Within ωB97X-D3(BJ), gaseous Ni(CO)2(NCMe)⁻ (doublet, anion of: (acetonitrile)dicarbonylnickel) is found to have a shortest distance from the central nickel atom to a ligand carbon atom of 1.759 Å, a maximum Ni–C distance (central atom to ligand) of 1.781 Å, a minimum bond angle θ(C–Ni–N) of 110 deg and a largest carbon–nickel–nitrogen bond angle of 134 deg.